Calculated properties

crystal	symmetry	method	wavelength (dip in reflectance) [nm]	reflectance (dip in reflectance) [%]
UFe2Ni	P4/mmm	r2SCAN	450	51
SrEuMnO4	I4mm	r2SCAN+U	580	11
TaPd2Au	Pmmm	r2SCAN	700	49
La3Pd2Cu4	C2/m	r2SCAN	600	41
ErAlGe	Cmcm	r2SCAN	520	50
FeCo4	I4/m	r2SCAN	570	46
CaMg6Zr	P-6m2	r2SCAN	620	53
CaZrRh2	P4/mmm	r2SCAN	420	36
La2Sc2Bi2P	I4/mmm	r2SCAN+rVV10	690	35
TiPdCuGa	F-43m	r2SCAN	500	39
LaTaN2	R-3m	r2SCAN	400	21
Ba2CaIn3Sn4	P-4m2	r2SCAN	480	51